Calculated properties

amorphous InGaZnO4 of low density (5.24 g/cm³), In atom (bonded to 6 O; to 5 O without the defect; 2.63 Å from the defect) at interstitial H (charge +1; as a hydroxyl; nearest metals In at 2.6 Å, In at 2.7 Å, Ga at 3.0 Å, Ga at 3.1 Å and Zn at 3.1 Å) by r2SCAN (remark: such values missed their lab check, which had only other elements; a learned potential made the glass) => ¹¹⁵In quadrupole coupling C_Q (eQV_zz/h) -166 MHz, ηQ 0.42
amorphous oxide with a metal composition of In:Ga:Zn = 2:1:1, In atom (bonded to 6 O; 2.46 Å from the defect) at an O vacancy (charge +2; the missing O was bonded to 3 In; nearest metals In at 2.2 Å, In at 2.5 Å, Ga at 2.7 Å, Zn at 2.7 Å and Zn at 2.8 Å) by HSE06 on r²SCAN geometries (remark: such values missed their lab check, which had only other elements; a learned potential made the glass; includes a lasting rearrangement of the glass) => ¹¹⁵In quadrupole coupling C_Q (eQV_zz/h) 224 MHz
amorphous oxide with a metal composition of In:Ga:Zn = 5:1:6, In atom (bonded to 6 O; 3.94 Å from the defect) at an O vacancy holding one H (charge +1; as H on metal; the missing O was bonded to 1 In, 1 Ga and 1 Zn; nearest metals Zn at 1.8 Å, Ga at 2.0 Å, In at 2.7 Å, Zn at 3.3 Å and Zn at 3.4 Å) by r2SCAN (remark: such values missed their lab check, which had only other elements; a learned potential made the glass) => ¹¹⁵In quadrupole coupling C_Q (eQV_zz/h) -122 MHz, ηQ 0.42
amorphous In-Ga-Zn oxide (In:Ga:Zn = 5:1:3), In atom (bonded to 6 O; 3.91 Å from the defect) at an O vacancy holding two H (charge 0; as two H on metals; the missing O was bonded to 2 In and 1 Zn; nearest metals In at 2.1 Å, In at 2.1 Å, Zn at 2.2 Å, In at 3.2 Å and Zn at 3.2 Å) by HSE06 on r²SCAN geometries (remark: such values missed their lab check, which had only other elements; a learned potential made the glass) => ¹¹⁵In quadrupole coupling C_Q (eQV_zz/h) -240 MHz
amorphous In-Zn oxide (In:Zn = 5:1), In atom (bonded to 5 O; to 6 O without the defect; 2.45 Å from the defect) at an O vacancy (charge 0; the missing O was bonded to 3 In; nearest metals In at 1.9 Å, In at 2.5 Å, In at 2.5 Å, In at 3.1 Å and In at 3.3 Å) by r2SCAN (remark: such values missed their lab check, which had only other elements; a learned potential made the glass; it may ionize in a larger cell) => ¹¹⁵In quadrupole coupling C_Q (eQV_zz/h) -232 MHz, ηQ 0.13
amorphous indium-gallium oxide (1:1 In:Ga), In atom (bonded to 4 O; 3.46 Å from the defect) at an O vacancy holding one H (charge +1; as H on metal; the missing O was bonded to 3 In; nearest metals In at 2.0 Å, In at 2.1 Å, In at 2.5 Å, Ga at 3.2 Å and In at 3.5 Å) by LAK on r²SCAN geometries (remark: such values missed their lab check, which had only other elements; a learned potential made the glass) => ¹¹⁵In quadrupole coupling C_Q (eQV_zz/h) 294 MHz
amorphous indium-gallium oxide (3:1 In:Ga), In atom (bonded to 5 O; to 6 O without the defect; 3.42 Å from the defect) at interstitial H (charge -1; as a hydroxyl; nearest metals Ga at 2.5 Å, In at 2.6 Å, In at 2.9 Å, Ga at 3.0 Å and In at 3.1 Å) by r2SCAN (remark: such values missed their lab check, which had only other elements; a learned potential made the glass; metals trap two of the electrons, and in HSE06 such forms are almost never as stable as charge +1) => ¹¹⁵In quadrupole coupling C_Q (eQV_zz/h) -232 MHz, ηQ 0.36
amorphous In-Ga-Zn oxide (In:Ga:Zn = 4:2:3), In atom (with a share of the trapped electrons; neighbours O at 2.11, 2.19, 2.21 and 2.26 Å; nearest metal In at 2.83 Å; 3.32 Å from the defect) at interstitial H (charge -1; as a hydroxyl; nearest metals Ga at 2.4 Å, Zn at 2.6 Å, Zn at 2.8 Å, In at 2.9 Å and Ga at 3.0 Å) by LAK on r²SCAN geometries (remark: such values missed their lab check, which had only other elements; a learned potential made the glass; metals trap two of the electrons, and in HSE06 such forms are almost never as stable as charge +1) => ¹¹⁵In quadrupole coupling C_Q (eQV_zz/h) -333 MHz, ηQ 0.56
amorphous In-Ga-Zn oxide (In:Ga:Zn = 2:1:2), In atom (bonded to 5 O; 2.52 Å from the defect) at an O vacancy holding one H (charge -1; as H on metal; the missing O was bonded to 1 In, 1 Ga and 2 Zn; nearest metals Ga at 1.5 Å, In at 1.9 Å, Zn at 2.2 Å, In at 3.0 Å and In at 3.6 Å) by r2SCAN (remark: such values missed their lab check, which had only other elements; a learned potential made the glass; metals trap two of the electrons, and in HSE06 such forms are almost never as stable as charge +1; the sign means little, as η is near 1) => ¹¹⁵In quadrupole coupling C_Q (eQV_zz/h) -331 MHz, ηQ 0.93
amorphous oxide with a metal composition of In:Ga:Zn = 3:1:1, In atom (bonded to 6 O at 2.13 to 2.39 Å), defect-free, melt-quenched sample 1 by HSE06 on r²SCAN geometries (remark: such values missed their lab check, which had only other elements; a learned potential made the glass) => ¹¹⁵In quadrupole coupling C_Q (eQV_zz/h) 167 MHz
am-In2O3, In atom (bonded to 5 O at 2.10 to 2.18 Å), defect-free, melt-quenched sample 4 by LAK on r²SCAN geometries (remark: such values missed their lab check, which had only other elements; a learned potential made the glass; the sign means little, as η is near 1) => ¹¹⁵In quadrupole coupling C_Q (eQV_zz/h) 169 MHz
amorphous oxide with a metal composition of In:Ga:Zn = 1:3:2, In atom (bonded to 5 O at 2.07 to 2.29 Å), defect-free, melt-quenched sample 5 by HSE06 on r²SCAN geometries (remark: such values missed their lab check, which had only other elements; a learned potential made the glass) => ¹¹⁵In quadrupole coupling C_Q (eQV_zz/h) 107 MHz
amorphous In-Ga-Zn oxide (In:Ga:Zn = 10:1:1), In atom (bonded to 5 O at 2.05 to 2.23 Å), defect-free, quenched sample 4 by HSE06 on r²SCAN geometries (remark: such values missed their lab check, which had only other elements; a learned potential made the glass) => ¹¹⁵In quadrupole coupling C_Q (eQV_zz/h) 120 MHz
amorphous oxide with a metal composition of In:Ga:Zn = 3:1:2, In atom (bonded to 6 O; 2.65 Å from the defect) at interstitial H (charge +1; as a hydroxyl; nearest metals In at 2.6 Å, In at 2.7 Å, Ga at 2.9 Å, In at 3.0 Å and Ga at 3.1 Å) by r2SCAN (remark: such values missed their lab check, which had only other elements; a learned potential made the glass) => ¹¹⁵In quadrupole coupling C_Q (eQV_zz/h) -95 MHz, ηQ 0.39
amorphous indium-zinc oxide (1:2 In:Zn), In atom (bonded to 5 O; 3.86 Å from the defect) at an O vacancy (charge 0; the missing O was bonded to 2 In and 2 Zn; nearest metals In at 2.0 Å, Zn at 2.0 Å, Zn at 2.1 Å, In at 2.4 Å and Zn at 3.4 Å) by HSE06 on r²SCAN geometries (remark: such values missed their lab check, which had only other elements; a learned potential made the glass; it may ionize in a larger cell) => ¹¹⁵In quadrupole coupling C_Q (eQV_zz/h) 110 MHz
amorphous indium-zinc oxide (1:3 In:Zn), In atom (with a share of the trapped electrons; neighbours O at 2.14, 2.19 and 2.20 Å; nearest metal Zn at 2.86 Å; 1.7 Å from the defect) at an O vacancy (charge 0; the missing O was bonded to 1 In and 3 Zn; nearest metals In at 1.7 Å, Zn at 1.8 Å, Zn at 1.9 Å, Zn at 2.3 Å and Zn at 3.4 Å) by r2SCAN (remark: such values missed their lab check, which had only other elements; a learned potential made the glass) => ¹¹⁵In quadrupole coupling C_Q (eQV_zz/h) -271 MHz, ηQ 0.09